According to vdW-DF3-opt2, Pb₂SiGeO₆ (space group Fm3̄m) (remark: doubtful: the gap is so narrow that the bands may be inverted) has an electron effective mass of 0.21 electron masses.
At the r2SCAN+D4 level, a 2D form of InSiTe₃ (space group P3̄1m) (1 layer) shows an electron effective mass of 0.34 electron masses.
According to DFT-PBEsol, Cs₂LiCrBr₆ (space group P3̄m1) (remark: doubtful) has an electron effective mass of 1.61 electron masses.
At the TASK level, KZrO₃ (space group C2/m) shows an electron effective mass of 1.10 electron masses.
According to DFT-PBEsol, TiPtO₄ (space group I4₁md) has an electron effective mass of 0.95 electron masses.
At the mBEEF level, Ba6Mg6As5PH6 (space group P31m) shows an electron effective mass of 0.45 electron masses.
At the TASK level, KTlSe3 (space group Cmc21) shows an electron effective mass of 0.35 electron masses.
According to PBEsol+U, BiSbO₄ (space group I4₁/a) has an electron effective mass of 0.75 electron masses.
At the DFT-HSE06 level, Ga₂PAs (space group P2₁/m) shows an electron effective mass of 0.22 electron masses.
At the DFT-PBEsol level, In₄AlP₅ (space group I4̄m2) shows an electron effective mass of 0.08 electron masses.
According to DFT-r2SCAN, GaAlSe₃ (space group R3c) has an electron effective mass of 0.08 electron masses.
At the r2SCAN+D4 level, Ca4O3F2 (space group C2/m) shows an electron effective mass of 0.56 electron masses.
According to DFT-r2SCAN, GeSnO₄ (space group P2₁/c) has an electron effective mass of 0.23 electron masses.
At the mBEEF level, NaBaHgBi (space group F-43m) (remark: doubtful) shows an electron effective mass of 0.18 electron masses.
According to HSE12, a 2D form of HfS₂ (space group R3̄m) (3 layers) has an electron effective mass of 0.42 electron masses.
At the GLLB-SC level, Y₂SSe₂ (space group Immm) shows an electron effective mass of 0.47 electron masses.
According to DFT-r2SCAN, Cs₄Au₂AsP (space group Amm2) has an electron effective mass of 0.42 electron masses.
At the DFT (LDA) level, a sheet of In2Ga4Te5Se (space group Cm) (2 layers) shows an electron effective mass of 0.22 electron masses.
According to DFT (LDA), Sr₄Zn₃HgO₈ (space group R3̄m) has an electron effective mass of 0.51 electron masses.
According to DFT (LDA), Sc₂AsPO₈ (space group Amm2) has an electron effective mass of 0.89 electron masses.
According to WC, Zn₂WO₄ (space group C2/c) (remark: doubtful) has an electron effective mass of 0.71 electron masses.
According to DFT (LDA), SrPbSe2 (space group R-3m) has an electron effective mass of 0.20 electron masses.
At the DFT-r2SCAN level, Cs₂TlSb (space group P2₁/m) shows an electron effective mass of 0.76 electron masses.
At the r2SCAN+rVV10 level, NbVO₅ (space group P2₁/m) (remark: doubtful) shows an electron effective mass of 1.16 electron masses.
According to DFT-PBEsol, Ba₂Sr₂HfSnS₈ (space group Pm) has an electron effective mass of 0.76 electron masses.
At the DFT-PBEsol level, YGaN₂ (space group P3₁21) shows an electron effective mass of 0.45 electron masses.
At the DFT-r2SCAN level, Ba4HfZrO8 (space group Cmmm) (remark: doubtful) shows an electron effective mass of 0.55 electron masses.
According to PBEsol+D3(BJ), CuInSe₂ (space group I4̄2m) has an electron effective mass of 0.26 electron masses. As measured, CuInSe2 (I-42d) has an electron mass of 0.09 m_e (approximate).
At the DFT-PBEsol level, Rb₂NaLaF₆ (space group I4/m) shows an electron effective mass of 0.52 electron masses.
At the r2SCAN+D3(BJ) level, a 2D form of Sb₂S₃ (space group P1̄) (1 layer) shows an electron effective mass of 0.63 electron masses.
At the DFT-PBEsol level, SnPb₅S₃TeSe₂ (space group Cm) shows an electron effective mass of 0.16 electron masses.
According to vdW-DF-C09, MgLa2HfO6 (space group R-3) has an electron effective mass of 2.28 electron masses.